formula & space group & case & expt. & functional & remark & result \\
\hline
Be2CdS3 & I-4m2, tetragonal & - & - & LDA & - & cell volume per atom 16.7 Å³ per atom \\
PtMg2O4 & Imma, orthorhombic & - & - & PET-MAD-S 1.6 (machine-learned potential) & - & average κL at 300 K 38.17 W/mK; isotopically pure lattice thermal conductivity κ_pure at 300 K, averaged over x, y and z 39.05 W/mK \\
CoYSi & P4/nmm, tetragonal & - & - & HISS & doubtful: it relaxed to a cell whose proportions differ from the given one's by over 8% & mean density of states in a window of roughly ±0.2 eV centred on EF 0.239 states/eV per atom; spin polarisation in the vicinity of the Fermi level -5.20 %; maximum spin magnetic moment on a single atom 1.858 μ_B \\
AlTe & P-3m1, trigonal & - & - & SOGGA & - & computed min. direct gap 1.448 eV \\
Pt6Te3Se & R3, rhombohedral & - & - & MACE-MPA-0 (machine-learned potential) & - & C44 11.44 GPa; Hill-averaged Poisson ratio 0.390; aggregate compressional wave velocity VP 3.095 km s⁻¹; transverse acoustic velocity vT in polycrystalline form 1.315 km s⁻¹; Debye temperature from elastic constants 160.6 K \\
TiBaP2S8 & P-3, trigonal & - & - & PBEsol & - & me* 1.42 mₑ \\
Ti2Sc2SiGe & Imma, orthorhombic & - & - & PET-OMat-S (machine-learned potential) & - & arithmetic mean of the Voigt and Reuss shear moduli 51.85 GPa; Hill-averaged Young's modulus 131.7 GPa; highest phonon frequency at q = 0 for the cell used in the calculation 316.5 cm-1; mixing enthalpy with respect to P4/nmm ScTiSi and P4/nmm ScTiGe 0.771 meV/atom; Hill-averaged Poisson ratio 0.270; aggregate compressional wave velocity VP 6.183 km s⁻¹ \\
TiLiCsF6 & P312, trigonal & - & - & SevenNet-0 (machine-learned potential) & without LO-TO splitting & maximum zone-center phonon frequency (no LO-TO splitting) 580 cm-1 \\
LuYGe2O7 & C2, monoclinic & - & - & PBEsol & - & cell volume per atom 13.7 Å³ per atom \\
AuFe4Sc & F-43m, cubic & - & - & MACE-MPA-0 (machine-learned potential) & - & cell volume per atom 14.0 Å³ per atom \\
NbRuCuAl & F-43m & - & - & LDA & - & B0 215 GPa \\
HgCd2SSe2 & P3m1, trigonal & - & - & r²SCAN & - & me* 0.05 mₑ \\
ZnSrBaSeO6 & F-43m, cubic & - & - & PBEsol & doubtful: the cell and its end members may not have kept one structure & mixing enthalpy with respect to Fm-3m Ba2ZnSeO6 and Fm-3m Sr2ZnSeO6 8.561 meV/atom \\
AlBN2 & P3m1, trigonal & external pressure of 5 GPa & - & HSE06 & - & computed min. direct gap 6.770 eV \\
Cd3ZnSSe2Te & Cm, monoclinic & - & - & HSE03 & - & computed E_gap 1.17 eV \\
MoZrGe2Sb2 & P4mm, tetragonal & - & - & rSCAN & - & mean density of states in a window of roughly ±0.2 eV centred on EF 0.307 states/eV per atom \\
ZnRh3Sr2 & R-3m, rhombohedral & - & - & r²SCAN & - & bulk resistivity at room temperature 56.8 μΩ·cm \\
WReSe3Te & P3m1, trigonal & - & - & r²SCAN+D3(BJ)-ATM & - & heat of formation -0.28 eV/atom \\
Mo2CaSrO8 & I-4, tetragonal & - & - & G0W0+BSE & - & binding energy of the lowest zero-momentum exciton 1.628 eV; lowest dipole-allowed exciton energy 4.514 eV; refractive index at λ = 589 nm from the Bethe–Salpeter equation 2.003 \\
L12 Pd3Co & - & - & - & r²SCAN & doubtful & mean density of states in a window of roughly ±0.2 eV centred on EF 1.270 states/eV per atom; average Fermi velocity 2.698 10⁵ m/s; spin polarisation in the vicinity of the Fermi level -63.94 % \\
NiAuAgIn & I-4m2 & - & - & r²SCAN-L & - & mean density of states in a window of roughly ±0.2 eV centred on EF 0.493 states/eV per atom; average Fermi velocity 6.808 10⁵ m/s \\
SbAlPAs & P-4m2 & - & - & r²SCAN & without LO-TO splitting & maximum zone-center phonon frequency (no LO-TO splitting) 385 cm-1 \\
Al2Ga2InAs5 & I-4m2, tetragonal & - & - & PBEsol+D3(BJ) & - & computed min. direct gap 0.746 eV \\
MgCa3AsSe2Cl & Immm, orthorhombic & - & - & HSE06 & - & highest phonon frequency at q = 0 for the cell used in the calculation 236.1 cm-1; mixing enthalpy with respect to I4/mmm Ca4AsSe2Cl and I4/mmm Mg4AsSe2Cl 34.17 meV/atom \\
Zr8Pd & I4/mmm & - & - & BLYP & - & mean density of states in a window of roughly ±0.2 eV centred on EF 1.504 states/eV per atom \\
Ag2MgSiS4 & I-42m, tetragonal & - & - & PBEsol & doubtful & harmonic mean of the directional hole effective masses 1.048 mₑ \\
GaLa2Ge & Fm-3m, cubic & - & - & SevenNet-l3i5 (machine-learned potential) & doubtful: the cell is unstable against strain in DFT & arithmetic mean of the Voigt and Reuss shear moduli 12.59 GPa; Hill-averaged Young's modulus 35.27 GPa; C11 64.47 GPa; C12 56.85 GPa; C44 26.37 GPa; Hill-averaged Poisson ratio 0.401 \\
GaLuRb2Br6 & R-3, rhombohedral & - & - & r²SCAN & - & lowest zone-centre optic mode frequency (negative when imaginary) 11.39 cm-1; average high-frequency dielectric constant 3.326; mean long-wavelength refractive index 1.824; Δn (ne − no) -0.034 \\
Au4Pd6LaSr & Immm, orthorhombic & - & - & r²SCAN & - & heat of formation -0.60 eV/atom \\
fluorite-type In2Au & - & - & band gap 0 eV (a metal, no gap) & rMS-RPBEl & - & computed E_gap 0.00 eV \\
ScLiRb2F6 & Fm-3m, cubic & - & - & TASK & - & computed min. direct gap 8.308 eV \\
ZrRuSe & F-43m & - & - & PBEsol & - & mean density of states in a window of roughly ±0.2 eV centred on EF 0.126 states/eV per atom; arithmetic mean of the Voigt and Reuss shear moduli 55.06 GPa; Hill-averaged Young's modulus 148.0 GPa; C11 227.1 GPa; C12 124.2 GPa; C44 57.61 GPa \\